Computed values

* MgO(100) [Fm-3m]/Ca2Ge(100) [Pnma]: r2SCAN+rVV10 with HSE06 band edges ΔEv (MgO relative to Ca2Ge) -4.41 eV, ΔEc (MgO relative to Ca2Ge) 1.59 eV
* Pnma YScO3(100) on Fm-3m HgF2(110): r2SCAN+rVV10 with HSE06 band edges ΔEv (YScO3 relative to HgF2) 1.72 eV, ΔEc (YScO3 relative to HgF2) 5.54 eV